DFT results

* indium monoarsenide (InAs), film with its surfaces parallel to the (110) planes, about 9 Å thick, with N for the outermost As: DFT (PBEsol) avg. NN distance r$_{NN}$ 2.289 angstrom, distance between the outermost atomic planes 5.250 angstrom, minimum distance d$_{min}$ from a substitution site to any atom in the rest of the slab 2.115 angstrom
* Ti3TlN in Pm-3m: DFT (PBE) calculated E$_{gap}$ 0.00 eV
* Sr$_{2}$LaFeO$_{6}$ in R$\bar{3}$, Ba$_{\mathrm{Sr}}$, 1 in 6: WC (remark: doubtful: it includes the strain energy of another functional's geometry) substitution energy -0.04 eV
* rock salt indium mononitride, (001) facet, 9.3 Å film: optB88-vdW mean density of states in a window of roughly ±0.2 eV centred on E$_{F}$ 0.270 states/eV per atom
* hafnium(III) nitride (HfN) in P6$_{3}$/mmc: DFT (PBE) mean density of states in a window of roughly ±0.2 eV centred on E$_{F}$ 0.263 states/eV per atom, average band velocity magnitude at E$_{F}$ 6.531 10⁵ m/s
* Pd$_{2}$GeSi in Pmn2$_{1}$, (100) facet, 3.5 Å film: DFT (PBE) mean density of states in a window of roughly ±0.2 eV centred on E$_{F}$ 0.278 states/eV per atom
* Fe$_{3}$Mo in Fm$\bar{3}$m: DFT (PBEsol) enthalpy of formation 0.05 eV atom⁻¹
* HgS, (110) film, about 10 Å thick: DFT (PBEsol) calculated E$_{gap}$ 0.50 eV
* 3R-MoSe2 in R3m, sheet, 1 layer: PET-OMAD-S+D3(BJ) (machine-learned potential) energy of cleavage 0.87 J m⁻²
* ScBi$_{2}$AlO$_{6}$ in R3: DFT (LDA) m$_{e}$* 0.56 m_e
* TaMoS$_{2}$Se$_{2}$ in Cm, 2D sheet, 2 layers: PBE+D3(BJ) avg. NN distance r$_{NN}$ 2.465 angstrom, distance between the outermost atomic planes 9.564 angstrom, average interlayer spacing 6.103 angstrom
* SnGeO$_{4}$ in P2$_{1}$/c, (010) facet, 9.9 Å film: DFT (PBEsol) (remark: doubtful: it includes the strain energy of another functional's geometry) E$_{surf}$ 1.38 J m⁻²
* Zr2Ag in I4/mmm, (001) surface, 11.9 Å film: DFT (PBEsol) E$_{surf}$ 2.46 J m⁻²
* BaMgF$_{2}$Cl$_{2}$ in Cm, O$_{\mathrm{Cl}}$ (site 2 of 4), 1 in 8: SevenNet-0 (machine-learned potential) substitution energy 1.85 eV
* Ag$_{3}$AuS$_{2}$ in R32, (0001) facet, 5.5 Å film: DFT (LDA) EA 5.14 eV
* BP, (110) film, about 10 Å thick: HSE06@PBE EA 4.77 eV